With DFT (r2SCAN), we obtain for Sc2TeSe (P63/mmc) a plasma frequency ω_p of 2.31 eV, a r.m.s. Fermi speed of 3.50 ×10⁵ m/s, a ρ·λ of 37.0 ×10⁻¹⁶ Ω m², a lowest Drude plasma frequency of 1.59 eV, a largest principal plasma frequency of 2.60 eV and an electrical resistivity times electron mean free path (ρ·λ) for transport along the best axis of 30.3 ×10⁻¹⁶ Ω m².